Computed values

At the HSE06 ΔSCF on r2SCAN+rVV10 geometries level, a surface Ga atom (bonded to 4 O, and to Cl of the adsorbate; 1.0 Å below the adsorbate-free surface's top heavy atom) beside the adsorbed product of the step O-H* + TiCl4 → O-TiCl3* + HCl on amorphous InGaZnO₄ with 6.9 OH groups/nm² (coverage 0.86 × 10¹⁴ cm⁻²) (remark: its lab check passed, but had no case like this; one small patch, and a learned potential made the glass; the surface is metastable, as it has a lower form; its calibration, in a metal, may not carry over; the product may have lower forms) shows a Ga 2p3/2 binding energy (referenced to the vacuum level of the adsorbate-free surface, calibrated to one measured line) of 1122.46 eV.